Simulation summary

Formula  Case  Functional  Remark  Quadrupole coupling C_Q of ⁶⁷Zn [MHz]
low-density a-InGaZnO4 (ρ = 5.53 g/cm³)  Zn atom (bonded to 4 O; to 5 O without the defect; 3.58 Å from the defect) at interstitial H (charge +1; as a hydroxyl; nearest metals Ga at 2.5 Å, In at 2.7 Å, In at 2.7 Å, In at 2.8 Å and Zn at 3.1 Å)  HSE06 on r2SCAN geometries  such values missed their lab check; a learned potential made the glass  -19.4